Simulation summary

When a single interstitial In atom in a-CaMgSi$_2$O$_6$ (charge 0, mean over cells' lowest sites) is calculated with r2SCAN (remark: a learned potential made the glass), the Bader charge of In is 0.61 e and the net magnetic moment (spin) is 1 Bohr magnetons.
When a single interstitial In atom in a-TiB$_2$ (relaxed from the largest voids, mean over sites) is calculated with r2SCAN (remark: a learned potential made the glass), the Bader charge of In at the transition state of the easiest hop is 0.33 e, the V$_{Bader}$(In) at the lowest-barrier saddle point is 17.6 Å^3, the local magnetic moment of In at the transition state of the lowest-barrier jump is 0 Bohr magnetons and the d$_{NN}$(In) at the saddle point of the lowest-barrier hop is 2.22 Å.
We ran r2SCAN on a vacancy–Cd defect pair (Va$_{\mathrm{P}}$–Cd$_{\mathrm{In}}$) in zinc-blende InP (charge 0) (remark: the vacancy's electrons may be shared out unevenly) and found that its average partial charge from Bader analysis of 3 indium atoms 5.1 Å away from the defect center is 0.82 e, its average partial charge from Bader analysis of 2 phosphorus atoms 5.4 Å away from the defect center is -0.82 e and its Bader effective charge of an individual P atom at a distance of 5.5 Å from the defect center is -0.81 e.
We ran r2SCAN on an added In atom in TiSi (space group Pnma) (having taken the site of one Si, which it pushed off) and found that its Bader charge on In is -0.54 e, its atomic magnetic moment of indium is 0 Bohr magnetons, its defect relaxation volume is 28.4 Å^3, its d$_{min}$(In-Si) is 2.46 Å and its d$_{min}$(In-Ti) is 2.66 Å.
We ran r2SCAN on In$_{\mathrm{i}}$ diffusion in hexagonal B$_2$Ti (space group P6/mmm) and found that its net Bader charge of the In atom in the transition state is 0.26 e, its magnetic moment of In at the transition state is 0 Bohr magnetons, its V$_{rel}$ (saddle point) is 28.7 Å^3, its nearest indium-boron distance at the transition state is 2.07 Å and its nearest indium-titanium distance at the transition state is 2.22 Å.
We ran r2SCAN on r2SCAN+rVV10 geometries on a surface In atom (bonded to 5 O, and to F of the adsorbate; 0.8 Å below the adsorbate-free surface's top heavy atom; one of 2 alike) beside reacted HF (split into F (on In) and H (on O)) on pristine bixbyite-type In$_2$O$_3$(111) (coverage 0.56 per nm²) (remark: other products may be lower) and found that its ground-state Bader charge of In is 1.97 e, its Q$_{Bader}$ of In (final state, incl. core-hole charge) is 2.41 e and its range of initial-state In 3d5/2 core-level shifts among like atoms (max − min) is 0.13 eV.